r2SCAN+SOC run on HfAu2 in I4/mmm finished: density of states within about 0.2 eV of the Fermi level = 0.482 states/eV per atom, mean Fermi velocity = 3.165 10⁵ m/s
DFT-PBEsol run on YRu in Pm-3m finished: volume = 18.9 Å³ per atom
PET-OMat-S (machine-learned potential) run on LaAu5 in P6/mmm, lattice parameters set to PuAu5 values finished: shear modulus (Hill average) = 23.19 GPa, Young's modulus (Hill average) = 65.31 GPa, elastic constant C11 = 170.2 GPa, elastic constant C12 = 110.6 GPa, elastic constant C13 = 85.18 GPa, elastic constant C33 = 164.2 GPa
optB88-vdW run on Zn4SeTe2S in Cm, uniaxially strained by +1.6% along [001], zero transverse strain finished: hole mass (harmonic mean over directions) = 0.255 m_e, energy relative to the unstrained cell = 1.812 meV/atom, uniaxial stress, positive in tension = 1.452 GPa
r2SCAN+rVV10 run on Sn2H2Cl4 in P21/c, at 2 gigapascals finished: volume = 21.5 Å³ per atom
PET-OMAD-S (machine-learned potential) run on A15 Mo3Si in Pm-3n, uniaxial strain ∥ [001]: -4.5% finished: energy relative to the unstrained cell = 44.62 meV/atom, uniaxial stress, positive in tension = -23.01 GPa
r2SCAN+SOC run on U2Mo in I4/mmm finished: density of states within about 0.2 eV of the Fermi level = 2.207 states/eV per atom, mean Fermi velocity = 2.088 10⁵ m/s
optPBE-vdW run on In5AlP4Sb2 in Cm, uniaxial strain ∥ [010]: -0.5% finished: energy relative to the unstrained cell = 0.168 meV/atom, uniaxial stress, positive in tension = -0.363 GPa
PET-OMat-S (machine-learned potential) run on LiMgSc8Ag2Zn4 in P2/m finished: formation energy = -0.25 eV per atom
r2SCAN+D3(BJ) run on C5H9I4Hg2NO2 in P1 finished: volume = 17.1 Å³ per atom
PBEsol+SOC run on Fe3Pd4 in C2/m finished: net magnetic moment = 1.44 μB per atom
DFT-PBEsol run on Cr2B3 in Cmcm finished: bulk modulus = 316 GPa
rev-vdW-DF2 run on Lu2S2Te in Immm finished: volume = 27.6 Å³ per atom
DFT-PBEsol run on BaSrCdP2 in Cmc21, lattice parameters set to BaSrZnP2 values finished: calculated smallest direct gap = 0.903 eV
mTASK run on In3GaAs3P in P4/mmm, (001) plane strained biaxially by +1.2% finished: density of states within about 0.2 eV of the Fermi level = 0.481 states/eV per atom
DFT-PBEsol run on Ba2CoZnO2S2 in P3m1 (remark: doubtful: the gap is so narrow that the bands may be inverted) finished: hole mass (harmonic mean over directions) = 1.030 m_e
DFT-r2SCAN run on Ag2CuAu3 in P3m1 finished: formation energy = 0.01 eV per atom
DFT-HSE06 run on PNO in I212121 finished: volume = 12.7 Å³ per atom
r2SCAN+rVV10 run on W2Se3I2Br2 in P1 finished: density = 6.191 g/cm³, lattice constant a = 7.593 Å, lattice constant b = 9.196 Å, lattice constant c = 9.475 Å
HISS run on YAuPd4 in F-43m finished: volume = 17.4 Å³ per atom
optB86b-vdW run on Y2Co5P2 in P4/mmm, (001) plane strained biaxially by +3% finished: calculated band gap = 0.00 eV
DFT-PBEsol run on MgCuNiIn in F-43m (remark: without LO-TO splitting) finished: highest zone-center phonon frequency = 270 cm⁻¹
DFT-r2SCAN run on ScSnO in P4/nmm finished: density of states within about 0.2 eV of the Fermi level = 0.222 states/eV per atom
r2SCAN+D3(BJ) run on NbHf2Te3SSe2 in Cm finished: bulk modulus = 31 GPa